r2SCAN+rVV10 predicts that BeZrTe (beryllium zirconium telluride) in Cmcm has a formation energy of -0.76 eV/atom. r2SCAN gives GeS2 in I-42d a net magnetic moment of 0.00 μB/atom. r2SCANh predicts that YAgBi22Al8O48 in P1 has a computed band gap of 1.85 eV. HSE06+D3 gives RbH3C4O4Cl4 in P-1 a net magnetic moment of 0.00 μB/atom.